Calculated properties

a-Si3N4 slab terminated by NH2 (4.3 nm⁻²) and NH (4.3 nm⁻²), reaction [C2H3O2]* + HfCp2Me2 → Me* + [C2H3O2]Hf(C5H5)2Me (HfCp2Me2 = bis(cyclopentadienyl)dimethylhafnium) at a full inhibitor layer of acetic acid (bound by AcOH + NH2* → C2H3O2* + NH3; 4.3 per nm²), less one molecule per cell,, A = 1.16 nm², P = 10 Pa
functional: transition-state theory on r2SCAN+rVV10
remark: not checked against measurements; its edge-sharing tetrahedra may be unusually reactive; one patch of a glass that a learned potential made; the slab has a lower form; with estimated vibrations
log10 of the net rate per site in s⁻¹, ignoring competing reactions (150 °C): -19.3
log10 of the net rate per site in s⁻¹, ignoring competing reactions (250 °C): -16.3
log10 of the net rate per site in s⁻¹, ignoring competing reactions (350 °C): -14.2

model Ru native oxide: disordered RuO2 overlayer on Ru(0001), 3.8 OH per nm², reaction [C4H9S]* + Ru(tmm)(CO)3 → [C4H9S]Ru(tmm)(CO)2* + CO (Ru(tmm)(CO)3 = tricarbonyl(trimethylenemethane)ruthenium) at a full inhibitor layer of butanethiol (bound by BuSH + OH* → C4H9S* + H2O; 3.8 per nm²), A = 1.57 nm², P = 10 Pa
functional: transition-state theory on optB88-vdW//r2SCAN+rVV10
remark: not checked against measurements; its electronic state is in doubt; one patch of a glass that a learned potential made; with estimated vibrations
log10 of the net rate per site in s⁻¹, ignoring competing reactions (150 °C): -14.0
log10 of the net rate per site in s⁻¹, ignoring competing reactions (250 °C): -11.6
log10 of the net rate per site in s⁻¹, ignoring competing reactions (350 °C): -9.9

amorphous SiO2 with a methylated surface, used as a model of SiOCH, having 2.8 Si-CH3 and 1.4 OH per square nanometer, reaction tBuCOOH → O2CtBu* + H* (by O-H scission, opening one of the surface's Si-O bonds; tBuCOOH = pivalic acid), A = 1.45 nm², P = 10 Pa
functional: transition-state theory on HSE06-D3(BJ)//r2SCAN+rVV10
remark: r2SCAN+rVV10 missed its lab check on sticking probabilities; one patch of a glass that a learned potential made; the product can fall back, so it assumes a further step that takes 1 s; the slab may have a lower form; with estimated vibrations
log10 of the net rate per site in s⁻¹, ignoring competing reactions (150 °C): -5.9
log10 of the net rate per site in s⁻¹, ignoring competing reactions (250 °C): -7.3
log10 of the net rate per site in s⁻¹, ignoring competing reactions (350 °C): -8.4
log10 of the net rate per site in s⁻¹, ignoring competing reactions (450 °C): -9.2

amorphous TiO2 with 4.1 OH per nm², reaction C6H6N* + H2 → aniline + H* at a full inhibitor layer of aniline (bound by aniline + OH* → C6H6N* + H2O; 2.7 per nm²), 1.46 nm² cell, gas at 10 Pa
functional: transition-state theory on HSE06-D3(BJ)//r2SCAN+rVV10
remark: r2SCAN+rVV10 missed its lab check on layers' densities and losses; one patch of a glass that a learned potential made
log10 of the net rate per site in s⁻¹, ignoring competing reactions (150 °C): -11.0
log10 of the net rate per site in s⁻¹, ignoring competing reactions (250 °C): -7.8
log10 of the net rate per site in s⁻¹, ignoring competing reactions (350 °C): -6.1
log10 of the net rate per site in s⁻¹, ignoring competing reactions (450 °C): -4.9

Si(100)-2×1 fully covered by H–Si–Si–NH2 dimers with the same orientation along the row, reaction NH2* + aniline → NHPh* + NH3, A = 1.18 nm², P = 10 Pa
functional: transition-state theory on r2SCAN+rVV10
remark: this method missed its lab check on sticking probabilities; with estimated vibrations
log10 of the net rate per site in s⁻¹, ignoring competing reactions (150 °C): -10.7
log10 of the net rate per site in s⁻¹, ignoring competing reactions (250 °C): -8.9
log10 of the net rate per site in s⁻¹, ignoring competing reactions (350 °C): -7.7
log10 of the net rate per site in s⁻¹, ignoring competing reactions (450 °C): -6.8

bare W(110), reaction Mo(CO)6 → Mo(CO)5* + CO* at a full inhibitor layer of acetylacetone (enol) (bound by Hacac → C5H7O2* + ½ H2; 2.7 per nm²), less one molecule per cell,, 1.48 nm² cell, gas at 10 Pa
functional: transition-state theory on rev-vdW-DF2//r2SCAN+rVV10
remark: not checked against measurements; the product can fall back, so it assumes a further step that takes 1 s; with estimated vibrations
log10 of the net rate per site in s⁻¹, ignoring competing reactions (150 °C): -5.8
log10 of the net rate per site in s⁻¹, ignoring competing reactions (250 °C): -4.7
log10 of the net rate per site in s⁻¹, ignoring competing reactions (350 °C): -4.0

bare TiN(100), reaction [C6H5N]H* + Mo(NtBu)2(NMe2)2 → [C6H5N]Mo(NtBu)2(NMe2)* + HNMe2 (Mo(NtBu)2(NMe2)2 = bis(tert-butylimido)bis(dimethylamido)molybdenum) at a full inhibitor layer of aniline (bound by aniline → C6H6N* + ½ H2; 4.5 per nm²), less one molecule per cell,, 1.78 nm² cell, gas at 10 Pa
functional: transition-state theory on optB88-vdW//r2SCAN+rVV10
remark: not checked against measurements; an unconfirmed saddle; with estimated vibrations
log10 of the net rate per site in s⁻¹, ignoring competing reactions (150 °C): -18.7
log10 of the net rate per site in s⁻¹, ignoring competing reactions (250 °C): -15.7
log10 of the net rate per site in s⁻¹, ignoring competing reactions (350 °C): -13.6

Cu2O(100) surface bearing 5.6 bridging OH groups per nm², representing the native oxide of copper, reaction Hf(NMe2)4 → Hf(NMe2)3* + NMe2* (Hf(NMe2)4 = tetrakis(dimethylamido)hafnium) at a full inhibitor layer of aniline (bound by aniline + OH* → C6H6N* + H2O; 4.2 per nm²), less one molecule per cell,, A = 1.43 nm², P = 10 Pa
functional: transition-state theory on rev-vdW-DF2//r2SCAN+rVV10
remark: not checked against measurements; a product has no bond to the surface, and might desorb; a surface atom is drawn up, over an unknown barrier; from a constrained structure, not a true saddle; the product can fall back, so it assumes a further step that takes 1 s; the top may be a constrained point on the way into the layer; with estimated vibrations
log10 of the net rate per site in s⁻¹, ignoring competing reactions (150 °C): -26.3
log10 of the net rate per site in s⁻¹, ignoring competing reactions (250 °C): -22.5
log10 of the net rate per site in s⁻¹, ignoring competing reactions (350 °C): -19.9

amorphous HfO2 with 6.7 OH per 100 Å² of surface, reaction CF3C2H4SH → C3H4F3S* + H* (by S-H scission), A = 1.19 nm², P = 10 Pa
functional: transition-state theory on ωB97M-V//r2SCAN+rVV10
remark: r2SCAN+rVV10 missed its lab check on sticking probabilities; one patch of a glass that a learned potential made; the product can fall back, so it assumes a further step that takes 1 s; the product is barely a minimum; with estimated vibrations
log10 of the net rate per site in s⁻¹, ignoring competing reactions (150 °C): -2.5
log10 of the net rate per site in s⁻¹, ignoring competing reactions (250 °C): -4.7
log10 of the net rate per site in s⁻¹, ignoring competing reactions (350 °C): -6.2
log10 of the net rate per site in s⁻¹, ignoring competing reactions (450 °C): -7.3

amorphous Al2O3 with 7.2 OH per 100 Å² of surface, reaction O-H* + MoCl5 → O-MoCl4* + HCl at a full inhibitor layer of isopropanol (bound by iPrOH + OH* → C3H7O* + H2O; 3.6 per nm²), less one molecule per cell,, A = 1.11 nm², P = 10 Pa
functional: transition-state theory on r2SCAN+rVV10
remark: not checked against measurements; one patch of a glass that a learned potential made; the slab has a lower form; with estimated vibrations
log10 of the net rate per site in s⁻¹, ignoring competing reactions (250 °C): -0.4
log10 of the net rate per site in s⁻¹, ignoring competing reactions (400 °C): -0.9
log10 of the net rate per site in s⁻¹, ignoring competing reactions (550 °C): -1.1

bare Pt(111), reaction Mo(cht)(CO)3 → Mo(cht)(CO)2* + CO* (Mo(cht)(CO)3 = tricarbonyl(cycloheptatriene)molybdenum), 1.07 nm² cell, gas at 10 Pa
functional: transition-state theory on optB88-vdW//r2SCAN+rVV10
remark: r2SCAN+rVV10 missed its lab check on sticking probabilities; a lower, reacted state exists; crowded by its periodic images; its electronic state is in doubt; the adsorbed molecule has a nearly broken bond; the product can fall back, so it assumes a further step that takes 1 s
log10 of the net rate per site in s⁻¹, ignoring competing reactions (150 °C): 1.1
log10 of the net rate per site in s⁻¹, ignoring competing reactions (250 °C): 1.2
log10 of the net rate per site in s⁻¹, ignoring competing reactions (350 °C): 1.3
log10 of the net rate per site in s⁻¹, ignoring competing reactions (450 °C): 1.4

bare Cu(111), reaction [C5H7O2]* + Hf(NEtMe)4 → NEtMe* + [C5H7O2]Hf(NEtMe)3* (Hf(NEtMe)4 = tetrakis(ethylmethylamido)hafnium) at a full inhibitor layer of acetylacetone (enol) (bound by Hacac → C5H7O2* + ½ H2; 2.7 per nm²), less one molecule per cell,, 1.48 nm² cell, gas at 10 Pa
functional: transition-state theory on optB88-vdW//r2SCAN+rVV10
remark: not checked against measurements; a product has no bond to the surface, and might desorb; from a constrained structure, not a true saddle; the product can fall back, so it assumes a further step that takes 1 s; with estimated vibrations
log10 of the net rate per site in s⁻¹, ignoring competing reactions (150 °C): 4.1
log10 of the net rate per site in s⁻¹, ignoring competing reactions (250 °C): 4.0
log10 of the net rate per site in s⁻¹, ignoring competing reactions (350 °C): 1.9

Ru (0001), bare, reaction [C2H5S]* + HfCp(NMe2)3 → NMe2* + [C2H5S]Hf(C5H5)(NMe2)2 (HfCp(NMe2)3 = (cyclopentadienyl)tris(dimethylamido)hafnium) at a full inhibitor layer of ethanethiol (bound by EtSH → C2H5S* + ½ H2; 6.3 per nm²), A = 1.57 nm², P = 10 Pa
functional: transition-state theory on r2SCAN+rVV10
remark: not checked against measurements; a structure isn't fully relaxed; an inhibitor lifts off the surface, over an unknown barrier; from a constrained structure, not a true saddle; the final products' energy is unknown; with estimated vibrations
log10 of the net rate per site in s⁻¹, ignoring competing reactions (150 °C): -63.1
log10 of the net rate per site in s⁻¹, ignoring competing reactions (250 °C): -52.4
log10 of the net rate per site in s⁻¹, ignoring competing reactions (350 °C): -45.1

hydroxylated (-111) surface of monoclinic ZrO2, with 4.5 bridging OH groups per nm², reaction C2H3O2* + H2O → AcOH + OH* at a full inhibitor layer of acetic acid (bound by AcOH + OH* → C2H3O2* + H2O; 4.5 per nm²), A = 1.33 nm², P = 10 Pa
functional: transition-state theory on ωB97M-V//r2SCAN+rVV10
remark: r2SCAN+rVV10 missed its lab check on layers' densities and losses; a higher saddle may lie on the way; the loss may only thin the layer; the saddle may be that of another motion
log10 of the net rate per site in s⁻¹, ignoring competing reactions (150 °C): -9.4
log10 of the net rate per site in s⁻¹, ignoring competing reactions (250 °C): -4.9
log10 of the net rate per site in s⁻¹, ignoring competing reactions (350 °C): -3.0
log10 of the net rate per site in s⁻¹, ignoring competing reactions (450 °C): -1.8

Mo (110), bare, reaction [C6H5N]H* + MoO2Cl2 → [C6H5N]MoO2Cl* + HCl at a full inhibitor layer of aniline (bound by aniline → C6H6N* + ½ H2; 2.6 per nm²), A = 1.54 nm², P = 10 Pa
functional: transition-state theory on optB88-vdW//r2SCAN+rVV10
remark: not checked against measurements; the adsorbed precursor is ionized, so this holds only at about one per cell; with estimated vibrations
log10 of the net rate per site in s⁻¹, ignoring competing reactions (250 °C): -6.5
log10 of the net rate per site in s⁻¹, ignoring competing reactions (400 °C): -5.3
log10 of the net rate per site in s⁻¹, ignoring competing reactions (550 °C): -4.5

amorphous Si2N2O functionalized with NH2 at 1.7/nm², OH at 3.4/nm² and NH at 3.4/nm², reaction N-H* + Ru(tmm)(CO)3 → N-Ru(CO)3(tmm·H)* (Ru(tmm)(CO)3 = tricarbonyl(trimethylenemethane)ruthenium), A = 1.18 nm², P = 10 Pa
functional: transition-state theory on HSE06-D3(BJ)//r2SCAN+rVV10
remark: r2SCAN+rVV10 missed its lab check on sticking probabilities; a lower path may exist; its edge-sharing tetrahedra may be unusually reactive; one patch of a glass that a learned potential made; the product can fall back, so it assumes a further step that takes 1 s; the slab has a lower form; with estimated vibrations
log10 of the net rate per site in s⁻¹, ignoring competing reactions (150 °C): -17.4
log10 of the net rate per site in s⁻¹, ignoring competing reactions (250 °C): -16.7
log10 of the net rate per site in s⁻¹, ignoring competing reactions (350 °C): -16.3
log10 of the net rate per site in s⁻¹, ignoring competing reactions (450 °C): -15.9

Ge(100)-p(2×2) (bare surface, buckled dimers), reaction PCl3 → PCl2* + Cl*, A = 1.28 nm², P = 10 Pa
functional: transition-state theory on HSE06-D3(BJ)//r2SCAN+rVV10
remark: r2SCAN+rVV10 missed its lab check on sticking probabilities; a by-product's leaving isn't counted; a lower path may exist; the product can fall back, so it assumes a further step that takes 1 s
log10 of the net rate per site in s⁻¹, ignoring competing reactions (150 °C): 4.3
log10 of the net rate per site in s⁻¹, ignoring competing reactions (250 °C): 4.3
log10 of the net rate per site in s⁻¹, ignoring competing reactions (350 °C): 4.2
log10 of the net rate per site in s⁻¹, ignoring competing reactions (450 °C): 3.7

amorphous InGaZnO4 with 6.9 OH per 100 Å² of surface, reaction C3H9OSi* + H* → C3H10OSi at a full inhibitor layer of (dimethylamino)trimethylsilane (bound by SiMe3(NMe2) + H* → SiC3H9* + C2H7N; 3.4 per nm²), cell footprint 1.16 nm²
functional: transition-state theory on rev-vdW-DF2//r2SCAN+rVV10
remark: r2SCAN+rVV10 missed its lab check on layers' densities and losses; one patch of a glass that a learned potential made; the loss may only thin the layer; the saddle may be that of another motion; the slab has a lower form
log10 of the net rate per site in s⁻¹, ignoring competing reactions (150 °C): -8.9
log10 of the net rate per site in s⁻¹, ignoring competing reactions (250 °C): -3.6
log10 of the net rate per site in s⁻¹, ignoring competing reactions (350 °C): -0.1
log10 of the net rate per site in s⁻¹, ignoring competing reactions (450 °C): 2.4

amorphous Ta2O5 with 4.7 OH per 100 Å² of surface, reaction Ru(C6H6)(chd) → Ru(C6H6)* + chd (Ru(C6H6)(chd) = (benzene)(1,3-cyclohexadiene)ruthenium), A = 1.27 nm², P = 10 Pa
functional: transition-state theory on r2SCAN+rVV10
remark: this method missed its lab check on sticking probabilities; a lower path may exist; one patch of a glass that a learned potential made; the saddle may be that of another motion; the slab has a lower form; with estimated vibrations
log10 of the net rate per site in s⁻¹, ignoring competing reactions (150 °C): -16.6
log10 of the net rate per site in s⁻¹, ignoring competing reactions (250 °C): -13.7
log10 of the net rate per site in s⁻¹, ignoring competing reactions (350 °C): -11.7
log10 of the net rate per site in s⁻¹, ignoring competing reactions (450 °C): -10.3

NiAl(110) (clean surface), reaction [C6H6N]* + HfCl4 → Cl* + [C6H6N]HfCl3 at a full inhibitor layer of aniline (bound by aniline → C6H6N* + ½ H2; 4.3 per nm²), less one molecule per cell,, A = 0.92 nm², P = 10 Pa
functional: transition-state theory on optB88-vdW//r2SCAN+rVV10
remark: not checked against measurements; from a constrained structure, not a true saddle; with estimated vibrations
log10 of the net rate per site in s⁻¹, ignoring competing reactions (150 °C): 2.2
log10 of the net rate per site in s⁻¹, ignoring competing reactions (250 °C): 2.4
log10 of the net rate per site in s⁻¹, ignoring competing reactions (350 °C): 2.3